a fit to the RPA's screening (on r2SCAN's bands) run on LuNb3O6 (P6322) finished: inverse range of the screening = 1.41 Å⁻¹
a fit to the RPA's screening (on r2SCAN's bands) run on Sn5Ag3P6 (I-43m, cubic) finished: inverse range of the screening = 1.23 Å⁻¹
a fit to the RPA's screening (on r2SCAN's bands) run on Si20S39 (P1, triclinic) finished: inverse range of the screening = 1.25 Å⁻¹
a fit to the RPA's screening (on r2SCAN's bands) run on WTeSe (P6_3mc, hexagonal) finished: inverse range of the screening = 1.33 Å⁻¹